Calculations on LiY2CrO6 (P21/c, #14) with r2SCAN+U yield a ⟨μ_spin(Cr)⟩ including induced moments of 1 μB.
With DFT-r2SCAN, we obtain for La4Ge2Bi (I-42d) a ⟨μ_spin(La)⟩ including induced moments of 0.18 μB.
Calculations on Mg6ZnCoO8 (P4/mmm, #123) with DFT-r2SCAN yield a ⟨μ_spin(Co)⟩ including induced moments of 2.89 μB.
With r2SCAN+rVV10, we obtain for NaCrP2Se6 (C2, #5) a ⟨μ_spin(Cr)⟩ including induced moments of 3 μB.